When the reaction Al(CH3CH(CH2)CH3)2(dmap)* → Al(CH3CH(CH2)CH3)(dmap)* + CH3CH(CH2)CH3* on Al/Cu-terminated θ-CuAl2(101) (dmap: 1-dimethylamino-2-propoxide) is calculated with optB88-vdW//rev-vdW-DF2 (remark: the same calculation in rev-vdW-DF2 missed its lab check), the activation energy from the adsorbed reactant is 0.98 eV and the E_TS relative to the gas-phase reactant is -0.94 eV.
When acetic acid-induced Sn–O scission in Sn(OH)3-OSn(OH)3 (a cluster mimicking SnO2) in aqueous medium (microsolvated by 3 extra waters, 1 mol/L etchant, metal binds the entering ligand first) is calculated with PBE0-D3(BJ)/SMD//B3LYP-D4 (remark: this method missed its lab check; the metal has fewer neighbors than in many solids, so may react far more easily than its film; the metal may hold too few waters; ωB97M-V's barriers on metals are below measured ones; forms with a further bridge, which can be much lower, were left out), the ΔG‡ at 25 °C (maximum rise in G from the reactants or any prior on- or off-path minimum) is 44.4 kJ/mol and the log10 of the Eyring rate constant per bond (s⁻¹) at 25 °C and 1 M etchant is 5.0.
We ran r2SCAN on an O atom (bonded to 4 In; 3.61 Å from the defect) at interstitial H (charge +1; as a hydroxyl; nearest metals In at 2.6 Å, In at 2.7 Å, In at 2.8 Å, In at 2.9 Å and In at 3.1 Å) in amorphous ternary oxide containing indium and zinc in a mole ratio of 5 to 1 (remark: such values missed their lab check; a learned potential made the glass) and found that its NQCC C_Q for ¹⁷O is -2.23 MHz and its asymmetry parameter η of the electric field gradient tensor is 0.89.
We ran PBEsol on the band of the scissor of SiH2 bonded to Ge and Si (one mode per cell) at the reacting site after the step Si2H6(g) → Si2H5* + H* (at two bonded surface atoms (bare Si and bare Ge)) on Si(110) surface with all other sites capped by H (simulation cell of 1.3 nm²) (remark: not checked against measurements; the product may have lower forms; rough, from few k-points) and found that its in-plane IR intensity per cell (x + y) is 10 km/mol.
When an In atom (neighbours O at 2.05, 2.08, 2.09, 2.14 and 2.29 Å; nearest metal Ga at 3.03 Å; 2.59 Å from the defect) at an O vacancy (charge +2; the missing O was bonded to 1 In, 1 Ga and 1 Zn; nearest metals Zn at 1.8 Å, Ga at 2.0 Å, In at 2.6 Å, In at 3.3 Å and In at 3.4 Å) in amorphous oxide with a metal composition of In:Ga:Zn = 3:1:2 is calculated with r2SCAN (remark: not checked against measurements; a learned potential made the glass; the structure isn't a minimum in HSE06; without the cell's charged background, about 0.2 eV higher per unit of positive charge; with the core hole its sign may differ), the initial-state In 1s core-level binding energy shift relative to the In average in the defect-free film is 0.29 eV and the initial-state contribution to the In 1s binding energy shift, referenced to the same atom with no defect present is 0.44 eV.
When the (La_Hf + Zr_Hf) complex in baddeleyite-type hafnium oxide (charge +1, spin 1, about C1 symmetry, nucleus: Zr with 7 O at 2.05 to 2.20 Å, part of the defect, 2.05 Å from the atom with the most spin) is calculated with PBEsol on HSE06 geometries (remark: the isotropic part is numerically unsure by about 3 MHz; the isotropic part lacks core polarization), the isotropic ⁹¹Zr HFCC is 5.15 MHz.
When the Co_i defect in rhombohedral antimony telluride (space group R-3m, No. 166) (chemical potentials referenced to the elemental phases) is calculated with r²SCAN+rVV10 with HSE06 band edges (remark: an unsure finite-size correction; a lower state may be missing; not checked against measurements), the formation energy with the Fermi level at midgap is 1.12 eV and the defect charge state q (E_F at midgap) is 1 e.
When a monolayer of PtS2 atop a polar Ga2S3 monolayer isostructural with α-In2Se3 (1×1 PtS2 on the octahedral side of a 1×1 polar layer, the latter strained to match with its dipole pointing away from the interface) is calculated with rev-vdW-DF2 (remark: not checked against measurements; this method probably binds layers somewhat too strongly), the interlayer binding energy per unit area is 18.96 meV/Å².
When the (Be_C + H_i) complex in cubic diamond (carbon) (total spin moment of 1 μB in the 0 charge state and 0 μB in the -1 charge state) is calculated with r2SCAN (remark: the carrier changes its orbital on the way; from an extrapolated curve; such barriers missed their lab check, and real ones can be far lower), the classical barrier to hole trapping by the defect in charge state -1, from configuration-coordinate curves is 0.62 eV.
When CO loss from RhCl(CO)2* to give RhCl(CO)* and CO* on Rh(211) with a pre-existing adlayer of 7.5 CO per nm² (A = 1.07 nm²) is calculated with harmonic transition-state theory on RPBE//rev-vdW-DF2 (remark: the saddle has no imaginary mode on a rigid slab; any barrier to entering the layer is left out; the saddle is mainly another motion than the bond's breaking; may be too fast, as any rise to the separated fragments isn't counted), the base-10 logarithm of the reaction probability per incident gas molecule at 300 °C, if not blocked by the layer is -0.9.
We ran transition-state theory on HSE06-D3(BJ)//r²SCAN+rVV10 on the ligand transfer F* + NbCl5 → Cl* + NbFCl4, which hands Cl to the added Zr atom (originally bonded to 6 F) on β-ZrF4(100) bearing one additional ZrF4 unit (cell area 1.54 nm²) (remark: r2SCAN+rVV10 missed its lab check on barriers; a higher saddle may lie on the way; a lower path may exist; the products lie above the transition state) and found that its log10 of the gas-surface reaction rate per open site in s⁻¹ at 1 Torr and 350 °C, gas phase as the initial state is 4.2, its lg(k/s⁻¹) at 150 °C, reactant already adsorbed is 8.7, its lg(k/s⁻¹) at 250 °C, reactant already adsorbed is 9.5 and its lg(k/s⁻¹) at 350 °C, reactant already adsorbed is 10.0.
We ran DD-r²SCAN + one-dimensional multiphonon theory with HSE06 coupling on the In_Sn defect in rutile tin dioxide (space group P42/mnm, No. 136) (total spin moment of 2 μB in the +1 charge state and 1 μB in the 0 charge state) (remark: from an extrapolated curve; other routes probably dominate; such values missed their lab check badly, and real capture can be far faster) and found that its electron capture cross-section σ_n at room temperature via direct multiphonon emission, defect charge q = +1 before capture is 1.4e-24 cm².
We ran optB88-vdW//rev-vdW-DF2 on RuCl(CO)3 adsorbed on Al/Ru-terminated RuAl(110) (remark: the same calculation in rev-vdW-DF2 missed its lab check) and found that its formation energy relative to Ru(s), CH4(g), H2O(g), HCl(g) and H2(g) is 1.70 eV.
We ran rev-vdW-DF2 on Ru(C2H5)Cp(CO)2 adsorbed on Ru(10-15) precovered with 11.8 H per nm² (1.69 nm² cell) (remark: this method missed its lab check on clean surfaces) and found that its adsorption energy E_ads (negative = bound) is -2.05 eV.
We ran r²SCAN+rVV10 on the reaction Ge-S + HCl → Ge-Cl + H-S of one molecule with one Ge-S bond in GeS2 in the amorphous state (activated complex for one scissile bond (2.34 Å, chosen for a low TS), attacked Ge center bound to 2 S, leaving-group S to 2 Ge at 83° to the scissile bond) (remark: a learned potential made the glass) and found that its Bader atomic charge Q of the attacked germanium centre is 0.95 e, its net atomic charge of the leaving S from Bader analysis is -0.68 e, its q_Bader(Cl of the molecule) is -0.53 e and its q_Bader(transferred H) is 0.32 e.
When Mo_3 cluster on the clean InP(110) surface (lowest-energy configuration found, surface reaction allowed) is calculated with rev-vdW-DF2 (remark: the same calculation in r2SCAN+rVV10 missed its lab check; an atom lies within the surface; the lowest form lies wholly beneath the top layer; another search's cluster is lower in this method; it reacts with the surface, and a lower structure may well be missing), the energy per atom to break the cluster up completely into isolated adatoms on the surface is 0.72 eV.
When the etch step HF(g) → F (on 1 Ga) + H (on 1 As) (HF splitting its H-F bond, starting over Ga and As) on pristine In0.5Ga0.5As(110) (in-plane cell area of 1.46 nm²) is calculated with rev-vdW-DF2//r²SCAN+rVV10 (remark: not checked against measurements; the alloy is an ordered stand-in), the adsorption energy of the pre-reaction complex (negative if exothermic) is -0.49 eV, the energy of reaction (infinitely separated reactants to product) is -0.61 eV and the ΔE of the same dissociation, separated reactants to lowest-energy product found, bonding not necessarily as in the equation is -0.79 eV.
We ran RPBE on rescaled r²SCAN geometries on a free-standing 0.37 nm thick (010) film of Ni2Si (space group Pnma) (2 atomic layers, 300 K, current along [100]) (remark: not checked against measurements) and found that its width-normalised Sharvin conductance G_Sh/W is 7.03 G₀/nm, its ballistic electrical conductance divided by cross-section area is 1.44 ×10¹⁵ S/m², its Sharvin conductance per unit area relative to the bulk value is 2.19 and its CRTA conductivity divided by the bulk value at identical τ is 1.84.
We ran PBEsol on r²SCAN geometries on Li migration by the vacancy mechanism in RhAl (space group Pm-3m) (on Rh's site, paired with a vacancy of Rh) (remark: not checked against measurements; an upper bound; activation energies built on it missed their lab check) and found that its migration barrier in all three dimensions is 3.51 eV and its energy of the highest solute–vacancy exchange transition state above the lowest-energy solute–vacancy pair is 1.88 eV.
When an O atom (bonded to 1 In, 2 Ga and 1 Zn; 3.05 Å from the defect) at an O vacancy holding one H (charge +1; as H on metal; the missing O was bonded to 1 In and 3 Ga; nearest metals Ga at 1.9 Å, Ga at 2.1 Å, Ga at 2.5 Å, In at 2.5 Å and Ga at 3.2 Å) in amorphous In-Ga-Zn oxide (In:Ga:Zn = 1:4:1) is calculated with r2SCAN (remark: such values missed their lab check; a learned potential made the glass), the NQCC C_Q for ¹⁷O is 2.81 MHz and the asymmetry parameter η of the electric field gradient tensor is 0.37.
We ran rev-vdW-DF2//r²SCAN+rVV10 on initially bare 4H-SiC(11-20), after adsorbing 3.7 Cl per nm² (1.07 nm² cell) (remark: r2SCAN+rVV10 missed its lab check on level shifts) and found that its vacuum-level shift ΔE_vac from the unmodified surface, with the slab-interior potential as reference is 0.52 eV.
When gaseous Ti(SiH3)(NMe2)2 (name: bis(dimethylamido)(silyl)titanium) is calculated with ωB97M-V//ωB97X-D3(BJ) (remark: not checked against measurements; a ground state's spin is unsure), the adiabatic ionisation energy to the rearranged cation is 5.98 eV.
We ran LAK on r²SCAN geometries on an In atom (bonded to 5 O at 2.08 to 2.22 Å) in amorphous oxide with a metal composition of In:Ga:Zn = 2:1:2 (quenched structure 5, no defects) (remark: such values missed their lab check, which had only other elements; a learned potential made the glass) and found that its ¹¹⁵In quadrupole coupling C_Q (eQV_zz/h) is 170 MHz.
We ran r2SCAN on vacant O site in amorphous In–Ga–Mg oxide (In:Ga:Mg = 1:1:1) (remark: a learned potential made the glass; not checked against measurements) and found that its standard deviation over sites of the lowest single-hop vacancy migration barrier, charge +2 is 0.33 eV.
When the mean spectrum of 8 random O atoms in amorphous oxide with a metal composition of In:Ga:Zn = 1:2:1 (pristine structure from quench run 5, 1 eV line broadening, absolute energy scale set by the measured peak of ZnO) is calculated with r²SCAN with half a core hole (remark: such values missed their lab check; a learned potential made the glass), the O K-edge absorption onset at a cross section of 0.25 Mb is 532.30 eV, the center of mass of the O K-edge XAS spectrum between 528 and 548 eV is 539.12 eV and the X-ray energy at which the O K-edge absorption has its only peak is 537.7 eV.
We ran r²SCAN molecular dynamics on the recoil ejection of O from the surface of Si0.5Ge0.5(100)-(2×1) with one H per dimer atom plus 6.5 additional O per nm² (12.02 eV primary knock-on atom O, 1.21 Å deeper than the outermost atom, 2 O–Si bonds to the slab, directed along the normal toward vacuum, 1.22 nm² cell, 0 K, one simulation) and found that its atomic-sphere magnetic moment of the O at t = 71.88 fs is 1.42 μB and its atomic-sphere magnetic moment of the O at t = 99.82 fs is 1.54 μB.
When an N atom (in C6H20AlN3; bonded to 2 C and Al) of reacted Al(NMe2)3 (turned into C6H20AlN3 (with H2 from the slab, on O)) on α-quartz SiO2(0001) with 9.7 geminal silanols per nm² (coverage 0.70 per nm²) is calculated with r²SCAN ΔSCF on r²SCAN+rVV10 geometries (remark: not checked against measurements; other products may be lower), the N 1s binding energy shift relative to N bonded to 2 C and Al in gas-phase Al(NMe2)3 is 0.42 eV, the initial-state part of the N 1s shift (relative to N bonded to 2 C and Al in gaseous Al(NMe2)3) is 0.90 eV and the final-state (screening) part of the N 1s shift (relative to N bonded to 2 C and Al in gaseous Al(NMe2)3) is -0.48 eV.
When the N_O defect in cubic scandium oxide (space group Ia-3, No. 206) (total spin moment of 1 μB in the +2 charge state and 0 μB in the +1 charge state) is calculated with r2SCAN (remark: such values missed their lab check), the E_rel (q = +2, from the q = +1 geometry) is 1.21 eV, the Huang–Rhys factor S for relaxation in charge state +2 from the geometry of charge state +1 is 19, the effective harmonic phonon energy of the q = +2 potential energy curve in the +2/+1 configuration coordinate diagram is 58 meV, the E_rel (q = +1, from the q = +2 geometry) is 1.22 eV, the Huang–Rhys factor S for relaxation in charge state +1 from the geometry of charge state +2 is 21 and the effective harmonic phonon energy of the q = +1 potential energy curve in the +2/+1 configuration coordinate diagram is 53 meV.
When the (O_P + H_i) complex in GaP (gallium phosphide) (charge +1, spin 1/2, about Cs symmetry, nucleus: P with 4 Ga at 2.35 to 2.36 Å, 5.82 Å from the atom with the most spin, mean of 2 alike) is calculated with r²SCAN on HSE06 geometries (remark: this charge is never the stable one), the Voronoi spin population of the atom is 0.018 electrons.
We ran rev-vdW-DF2 on the reaction cyclo[C(CH3)CH2CH2CH2CH2]* → cyclo[C(CH3)CH2CH2CH2CH]* + H* on Hf/N-terminated HfN(100) and found that its TS C···H distance (bond cleavage) is 1.83 Å, its TS imaginary mode frequency with a frozen slab (absolute value) is 638 1/cm, its Bader charge on the adsorbate in the transition state (net) is -0.71 e and its ΔZPE‡ (forward) is -0.14 eV.
We ran HSE06 on r²SCAN geometries on an In atom (bonded to 5 O; 3.64 Å from the defect) at an O vacancy (charge +2; the missing O was bonded to 2 In and 1 Zn; nearest metals In at 2.4 Å, Zn at 2.6 Å, In at 2.8 Å, In at 3.0 Å and In at 3.1 Å) in amorphous ternary oxide containing indium and zinc in a mole ratio of 2 to 1 (remark: such values missed their lab check, which had only other elements; a learned potential made the glass) and found that its ¹¹⁵In quadrupole coupling C_Q (eQV_zz/h) is -243 MHz.
We ran HSE06 on interstitial carbon near the 4H-SiC(11-20)/SiO2 interface (0.7 Å into the amorphous SiO2 from interface 2, bonded to 1 C + 1 O at charge +2, bonded to 1 C + 1 O + 1 Si at charge -2) (remark: one site in one model; this method missed its lab check) and found that its C-13 A_iso for the atom with the most unpaired spin in the -1 charge state is 76.9 MHz.